Computed values

[DFT-PBEsol] BN, sheet, +0.75% biaxial strain in its plane: average nearest-neighbor distance = 1.456 Å, height difference Δz between the highest and lowest atoms = 0.000 Å, shortest B–neighbor distance in the first coordination shell = 1.456 Å, first-shell B bond distance (max.) = 1.456 Å
[rev-vdW-DF2] WMoS4 (P-3m1), using the WMoSe4 cell parameters: average nearest-neighbor distance = 2.447 Å, mean distance between the sulfur site and the 3 closest atoms = 2.447 Å
[DFT-PBEsol] Au3In2 (C2/m), using the Au3Cd2 cell parameters: average nearest-neighbor distance = 2.854 Å, mean distance between the indium site and the 12 closest atoms = 2.944 Å
[DFT-PBEsol] Pt2GeSi (Pmm2), on the lattice of Ni2GeSi: average nearest-neighbor distance = 2.337 Å, mean distance between the platinum site and the 10 closest atoms = 2.536 Å
[DFT-PBE] Ni4GeSi3 (Pm), using the Pt4GeSi3 cell parameters: average nearest-neighbor distance = 2.418 Å, mean distance between the nickel site and the 10 closest atoms = 2.719 Å
[DFT (r2SCAN)] Pt2SnSi (Pmn2_1), +2% (001) biaxial strain, out-of-plane dimension fixed: average nearest-neighbor distance = 2.550 Å, shortest Pt–neighbor distance in the first coordination shell = 2.462 Å, first-shell Pt bond distance (max.) = 3.032 Å
[DFT-PBEsol] Ba2TiNbO6 (P4/mmm), using the Sr2TiNbO6 cell parameters: average nearest-neighbor distance = 2.127 Å, mean distance between the barium site and the 12 closest atoms = 2.798 Å
[DFT-PBEsol] W3Se5S, 2D form, +1% in-plane biaxial strain: average nearest-neighbor distance = 2.474 Å, height difference Δz between the highest and lowest atoms = 3.376 Å, shortest S–neighbor distance in the first coordination shell = 2.401 Å, first-shell S bond distance (max.) = 2.401 Å
[DFT-PBE] RuCoNi2 (Cc), +2.4% [100] uniaxial strain, lateral dimensions fixed: average nearest-neighbor distance = 2.516 Å, shortest Co–neighbor distance in the first coordination shell = 2.502 Å, first-shell Co bond distance (max.) = 2.655 Å
[DFT (r2SCAN)] TlTaS3 (Pnma), +2.25% uniaxial strain along [100], other dimensions held: average nearest-neighbor distance = 2.513 Å, shortest S–neighbor distance in the first coordination shell = 2.242 Å, first-shell S bond distance (max.) = 2.777 Å
[DFT-PBEsol] ZrSSe, sheet, -0.8% biaxial strain in its plane: average nearest-neighbor distance = 2.584 Å, height difference Δz between the highest and lowest atoms = 3.053 Å, shortest Zr–neighbor distance in the first coordination shell = 2.537 Å, first-shell Zr bond distance (max.) = 2.678 Å
[DFT-PBEsol] BaSrZr2O6 (Amm2), +3.38% shear strain between [100] and [010]: average nearest-neighbor distance = 2.213 Å, shortest Ba–neighbor distance in the first coordination shell = 2.899 Å, first-shell Ba bond distance (max.) = 3.042 Å